First-principles data

Crystal	Case	Functional	Remark	C 1s CLS (ref. C bonded to H and 2 C in Hhfac gas) [eV]	Initial-state part of the C 1s shift (relative to C bonded to H and 2 C in gaseous Hhfac) [eV]	Final-state (screening) part of the C 1s shift (relative to C bonded to H and 2 C in gaseous Hhfac) [eV]
F-terminated monoclinic HfO2(001) (7.6 bridging F/nm²)	C atom (bonded to H and 2 C) of intact adsorbed hexafluoroacetylacetone (enol), at a coverage of 0.95/nm²	r2SCAN ΔSCF on r2SCAN+rVV10 geometries	not checked against measurements; one of several forms of this termination; the surface is metastable, as it has a lower form; at best metastable, as a reacted form is lower	-1.75	-0.42	-1.33